With r²SCAN with the gap of HSE06, with independent particles, we obtain for AlAs<sub>5</sub>Ga<sub>4</sub> [I-4, No. 82] a maximum refractive index over all polarization directions at a wavelength of 1310 nm of 3.24.